DFT results

crystal & case & functional & remark & result \\
\hline
H-passivated Si(100)-2×1 with each dimer atom bonded to one H & reaction Si-H* + BuPO3H2 → Si-O2P(OH)Bu* + H2 (BuPO3H2 = butylphosphonic acid), 1.18 nm² of surface per supercell & r²SCAN+rVV10 & this method missed its lab check on barriers & reaction barrier from the adsorbed state 0.83 eV; apparent barrier (transition state vs. separated reactants) 0.16 eV \\
OH-terminated α-cristobalite SiO$_{2}$(101) with 4.9 OH nm⁻² as single silanols & reaction O-H* + SiH2(NEt2)2 → O-SiH(NEt2)2* + H2 (first ligand exchange), simulation box cross-sectional area: 1.63 nm2 & HSE06-D3(BJ)//r²SCAN+rVV10 with a ωB97M-V cluster correction & r2SCAN+rVV10 missed its lab check on barriers & reaction barrier with respect to the adsorbed initial state 1.54 eV; ΔE‡ relative to separated reactants 0.46 eV; reverse barrier from the adsorbed products 2.38 eV; overall activation energy (maximum energy increase from any state to any later state, including desorption) 1.54 eV \\
β-Si3N4(0001) with 6.0 NH2 and 6.0 NH per nm² & reaction N-GaEt2* + NH3 → N-GaEt(NH2)* + C2H6 (co-reactant's ligand exchange; following N-H* + GaEt3 → N-GaEt2* + C2H6; the grafted Ga is bonded to one N and one NH2 of the surface), 1.50 nm² cell & RPBE//r²SCAN+rVV10 & r2SCAN+rVV10 missed its lab check on barriers & energy barrier measured from the adsorbed state 1.33 eV; apparent activation energy (TS relative to the separated reactants) 1.23 eV; reverse barrier from an intermediate 2.45 eV \\